DFT results

formula, symmetry, case, theory, remark, compression modulus [GPa]
ordered In₀.₅Al₀.₅P₀.₅Sb₀.₅, #26, -, DFT (PBEsol), -, 60
Co₇Ni₅, #25, -, EAM (force field), -, 178
AlSr₃, #123, -, r2SCAN meta-GGA, -, 18
Ni₅PbSi, #123, -, SevenNet-l3i5 (machine-learned potential), -, 141
Nb₂O₈TiW, #8, -, PET-OMat-S (machine-learned potential), -, 150
Al₃As₃Ga₄N₄, #44, -, PET-OMat-S (machine-learned potential), -, 109
LiSnNO, Pmmn, on the lattice of LiTiNO, PET-OMAD-S (machine-learned potential), -, 219
EuHg, #221, -, DFT (PBEsol), -, 45
NiAl2, Fm-3m, on the lattice of NiSi2, PET-OMat-S (machine-learned potential), -, 201
As₂Bi₃In₇Sb₂, #160, -, PET-MAD-S 1.6 (machine-learned potential), -, 42
Br₈C₁₀, #14, -, PET-MAD-S 1.6+D3(BJ) (machine-learned potential), -, 11
CFeIrMgRu, #47, -, DFT (PBEsol), not the ground state, 214
ordered ScAs₀.₅Sb₀.₅, #123, -, DFT (PBEsol), -, 80
PtPdZnGa, P4mm, -, DFT (PBEsol), -, 183
Pt₃Ta, #139, -, r2SCAN meta-GGA, -, 282
AsSbSiZn, #24, -, r2SCAN meta-GGA, -, 66
Cu2HgGeSe3Te, Amm2, -, PET-MAD-S 1.6 (machine-learned potential), -, 56
ordered Zr₀.₅Ti₀.₅GeSe, #99, lattice fixed to that of ZrTiSi₂Se₂, PET-MAD-S 1.6 (machine-learned potential), -, 93
CrIr₂Ni₉, #123, lattice fixed to that of CrFe₂Ni₉, r2SCAN meta-GGA, -, 273
In₄Ir, #229, -, DFT (PBEsol), -, 86
GaO₆RhSr, #149, -, PET-OMat-S (machine-learned potential), -, 82
C₂LiO₂, #12, -, DFT (PBEsol), -, 42
rock-salt zinc polonide, -, -, DFT-LDA, -, 62
Li₄S₄Zr, #121, -, WC, -, 24